Computed values

We ran DFT-r2SCAN on monoclinic Cd₃ZnS₃Te (Pm) (+0.5% biaxial strain in the (010) plane) and found that its lowest optical phonon at the zone centre (negative if imaginary) is 42.67 cm⁻¹.

We ran r2SCAN+D3(BJ) on TaCdI4 (C2/m) (remark: doubtful: the cells may be in different spin or electronic states, so their differences needn't come from the stated change) and found that its lowest optical phonon at the zone centre (negative if imaginary) is 44.68 cm⁻¹.